We ran DFT (PBEsol) on mercury incorporated on the aluminum sublattice (Hg_{Al}) (3-fold site) in rhombohedral Ga₂Al₂N₃P [#160] (1 of 8 replaced) and found that its electronic DOS in a window of about ±0.4 eV centered on the Fermi energy is 0.057 states/eV per atom.